Formula	Symmetry	Theory	Result
Fe₂P₃O₁₀Cl	Pmn2₁, #31	r²SCAN	average potential for lithium uptake down to 1.5 V 2.73 V; specific capacity Q for Li at potentials ≥ 1.5 V 569 mAh/g; ΔV/V (Li half-cell, discharged to 1.5 V) 11 %; proportion of total capacity available from complete Fe reduction 71 %
MnAlF7	C2	r2SCAN+U	average potential for lithium uptake down to 1.5 V 3.38 V; specific capacity Q for Li at potentials ≥ 1.5 V 499 mAh/g; ΔV/V (Li half-cell, discharged to 1.5 V) 30 %
Mg₂AlCr₂F₁₅	P1, #1	r2SCAN+U	average potential for lithium uptake down to 1.5 V 3.05 V; specific capacity Q for Li at potentials ≥ 1.5 V 462 mAh/g; ΔV/V (Li half-cell, discharged to 1.5 V) 3 %
Sn2(PO4)Cl	Cmcm	r2SCAN+rVV10	average potential for lithium uptake down to 1.5 V 2.52 V; specific capacity Q for Li at potentials ≥ 1.5 V 291 mAh/g; ΔV/V (Li half-cell, discharged to 1.5 V) 28 %; proportion of total capacity available from complete Sn reduction 100 %
CaBi(PO₄)Cl₂	P1̄, #2	r2SCAN+rVV10	average potential for lithium uptake down to 1.5 V 2.65 V; specific capacity Q for Li at potentials ≥ 1.5 V 194 mAh/g; ΔV/V (Li half-cell, discharged to 1.5 V) 11 %; proportion of total capacity available from complete Bi reduction 100 %